Simulation summary

1. YScN2 [I41/amd]: DFT (PBE) (remark: without LO-TO splitting) top optical phonon 474 cm⁻¹
2. TaS₂, atomically thin sheet, biaxially strained in plane by +1.5%: DFT (PBEsol) (remark: without LO-TO splitting) top optical phonon 368 cm⁻¹